[HSEsol] MgHgSi2As4 (I-4, #82): mean atomic volume = 23.1 Å3/atom
[G0W0@r2SCAN (with r2SCAN's spin-orbit coupling added)] Pb2Ti3O8 (lead titanium oxide) (C2/m, #12): calculated direct bandgap E_g,dir (G0W0 with SOC) = 3.35 eV, calculated minimum direct gap minus fundamental gap from G0W0 with spin-orbit coupling = 0.21 eV